Simulation summary

Q: What does PW91 give for PbMn3V4O12 (Im-3)?
A: The density of states within about 0.4 eV of the Fermi energy is 0.417 states/eV per atom, the spin polarisation of the electronic states near the Fermi level is 86.98 % and the maximum atom-resolved spin moment is 3.838 Bohr magnetons.